Calculated properties

Ni3PtCo2Fe2 (No. 25), neutral missing Co atom (VCo) (next to 2 Co, 4 Fe, 4 Ni and 2 Pt), supercell of 32 atoms by r2SCAN meta-GGA -> density of states within about 0.4 eV of the Fermi level 0.631 states/eV per atom, spin polarisation near the Fermi level -58.51 %, net spin moment of the cell 47.62 μB, largest spin moment on one atom 3.299 μB
W5Nb2Ta3 (No. 10) by GGA-PBEsol -> density of states within about 0.4 eV of the Fermi level 0.751 states/eV per atom
Al3Ir (No. 194), Ta substituting for Ir (TaIr), doped with 12.5% tantalum by HSE12 -> density of states within about 0.4 eV of the Fermi level 0.110 states/eV per atom
Ti3B4 (No. 12), Na substituting for Ti (NaTi) (7-fold site), site fraction 1/15 by HSE06 hybrid DFT -> density of states within about 0.4 eV of the Fermi level 0.282 states/eV per atom